Calculated properties

compound & symmetry & system & method & lattice parameter a [angstrom] & lattice parameter b [angstrom] & c [angstrom] & volumetric mass density [g/cm³] & average nearest-neighbor distance [angstrom] & shortest bond length from Ni to its first coordination sphere [angstrom] \\
\hline
IrPt2NiSi4 & Pm & -3% biaxial strain in the (001) plane & PBEsol & 5.220 & 3.401 & 6.100 & 11.55 & 2.361 & 2.339 \\